DFT results

Within r²SCAN+rVV10, the band of the O-H stretch of hydrogen-bonded OH bonded to Si (the highest in wavenumber of 3 such; one mode per cell) at the reacting site after the step O-H* + SiMe3(OMe) → O-SiMe2(OMe)* + CH4 on amorphous SiO2 with 4.1 OH/nm² (supercell cross-section 1.5 nm²) (remark: such values missed their lab check in r2SCAN+rVV10; one small patch, and a learned potential made the glass; the product may have lower forms; rough for a hydrogen-bonded group) is found to have an anharmonic wavenumber estimated from a Morse potential of 3238 cm-1.